DFT results

Compound; Case; Method; Remark; Result
bare Ru(0001) surface; reaction Ru(acac)2(CO)2 → Ru(acac)(CO)2* + acac* (Ru(acac)2(CO)2 = bis(acetylacetonato)dicarbonylruthenium), 1.57 nm² cell; r²SCAN+rVV10; not checked against measurements; reaction energy from the separated reactants to the adsorbed products, with the surface annealed -4.32 eV
bare W(110) surface; "reaction Ru(tmm)(CO)3 → C7H5O3Ru* + H* (by C-H scission; Ru(tmm)(CO)3 = tricarbonyl(trimethylenemethane)ruthenium) at a full inhibitor layer of 3-hexyne (bound by hexyne → C6H9* + ½ H2; 3.4 per nm²), 1.48 nm² cell"; r²SCAN+rVV10; not checked against measurements; adsorbed-product state energy with respect to the isolated reactants 1.49 eV